Calculated properties

We ran HSE06 on r2SCAN+rVV10 geometries on monoclinic Hf0.5Zr0.5O2 (P21/c) missing 3.12% of its O atoms, with the resulting vacancies uncompensated (epitaxially strained to the (111) plane of the polar phase at +2% biaxial strain, in its own lowest-energy orientation, single Hf16Zr16O62 SQS) (remark: not checked against measurements) and found that its highest occupied level relative to that of the polar Pca2_1 film, aligned at the anions is 0.40 eV and its conduction band minimum relative to that of the polar Pca21 film (aligned at the anions) is 0.05 eV.
When Gd-doped polar orthorhombic HfO2 (Pca2₁) with Gd on 6.25% of cation sites and charge-compensating vacancies on 1.56% of O sites (epitaxially strained to the (001) plane of the polar phase at -1% biaxial strain, in its own lowest-energy orientation, single Hf30Gd2O63 SQS) is calculated with HSE06 on r2SCAN+rVV10 geometries (remark: not checked against measurements; 4f levels left out), the highest occupied level relative to that of the polar Pca2_1 film, aligned at the anions is 0.00 eV and the conduction band minimum relative to that of the polar Pca21 film (aligned at the anions) is 0.00 eV.
We ran HSE06 on r2SCAN+rVV10 geometries on O-deficient, Ga-doped monoclinic ZrO2 (P21/c), 12.5% of cation sites holding Ga and 3.12% of O sites empty for charge neutrality (epitaxially strained to the (001) plane of the polar phase at 0% biaxial strain, in its own lowest-energy orientation, single Zr28Ga4O62 SQS) (remark: not checked against measurements; the polar phase is strongly distorted) and found that its highest occupied level relative to that of the polar Pca2_1 film, aligned at the anions is -0.06 eV and its conduction band minimum relative to that of the polar Pca21 film (aligned at the anions) is -0.22 eV.
When monoclinic (P21/c) HfO2 with La on 6.25% of the cation sites and Nb on 6.25% of the cation sites (clamped to the polar phase's (001) plane at 0% biaxial strain, in its own lowest orientation, one quasi-random Hf28La2Nb2O64 cell) is calculated with HSE06 on r2SCAN+rVV10 geometries (remark: not checked against measurements), the highest occupied level relative to that of the polar Pca2_1 film, aligned at the anions is 0.00 eV and the conduction band minimum relative to that of the polar Pca21 film (aligned at the anions) is -0.03 eV.
We ran HSE06 on r2SCAN+rVV10 geometries on tetragonal Hf0.5Zr0.5O2 (P42/nmc) (epitaxially strained to the (011) plane of the polar phase at -3% biaxial strain, in its own lowest-energy orientation, single Hf16Zr16O64 SQS) (remark: not checked against measurements; the tetragonal cell is distorted, and is tetragonal only on average) and found that its highest occupied level relative to that of the polar Pca2_1 film, aligned at the anions is -0.23 eV and its conduction band minimum relative to that of the polar Pca21 film (aligned at the anions) is 0.01 eV.
When tetragonal (P42/nmc) Hf0.5Zr0.5O2 with La on 6.25% of the cation sites and Ta on 6.25% of the cation sites (clamped to the polar phase's (001) plane at -2% biaxial strain, in its own lowest orientation, one quasi-random Hf14Zr14La2Ta2O64 cell) is calculated with HSE06 on r2SCAN+rVV10 geometries (remark: not checked against measurements), the highest occupied level relative to that of the polar Pca2_1 film, aligned at the anions is -0.14 eV and the conduction band minimum relative to that of the polar Pca21 film (aligned at the anions) is 0.05 eV.
We ran HSE06 on r2SCAN+rVV10 geometries on O-deficient, Sc-doped monoclinic HfO2 (P21/c), 12.5% of cation sites holding Sc and 3.12% of O sites empty for charge neutrality (epitaxially strained to the (001) plane of the polar phase at +2% biaxial strain, in its own lowest-energy orientation, single Hf28Sc4O62 SQS) (remark: not checked against measurements) and found that its highest occupied level relative to that of the polar Pca2_1 film, aligned at the anions is 0.15 eV and its conduction band minimum relative to that of the polar Pca21 film (aligned at the anions) is -0.25 eV.
When antipolar o-HfO2 (Pbca) with 6.25% La cation substitution compensated by 1.56% vacancies on the O sublattice (epitaxially strained to the (001) plane of the polar phase at -1% biaxial strain, in its own lowest-energy orientation, single Hf30La2O63 SQS) is calculated with HSE06 on r2SCAN+rVV10 geometries (remark: not checked against measurements), the highest occupied level relative to that of the polar Pca2_1 film, aligned at the anions is -0.04 eV and the conduction band minimum relative to that of the polar Pca21 film (aligned at the anions) is 0.05 eV.